compound & symmetry & system & method & remark & result \\
\hline
ordered Ge₀.₂₅Si₀.₇₅O₂ & P4̄ & ε_biax = +1.5% in the (001) plane & rigid-ion Morse (force field) & doubtful & volume 18.1 Å³/atom \\
MgCd₂Zn₃O₆ & P3m1 & ε_biax = +1% in the (0001) plane & DFT-PBE & - & mean electron effective mass 0.13 m_e \\